Calculated properties

At the AFQMC level, CsGaH₄ [F4̄3m] shows an E_coh of 2.454 eV per atom.